Calculated properties

At the r2SCAN+rVV10 level, the reaction Ca-O + NH3 → Ca-NH2 + H-O of one molecule with one Ca-O bond in glassy CaMgSi$_2$O$_6$ (typical Ca–O bond of 2.41 Å, with 7 O around the attacked Ca and 1 Si plus 3 Ca on the leaving O, at angles of 98°, 101° and 161° to the bond, reactant complex) (remark: a learned potential made the glass; other bonds change too) shows a distance between the attacked Ca and the leaving O of 2.58 Å, an interatomic distance from the attacked Ca center to the N of the reacting molecule of 2.68 Å, an interatomic distance between the reacting molecule's N and the migrating H of 1.03 Å and a distance between the leaving-group oxygen and the transferring hydrogen of 1.81 Å.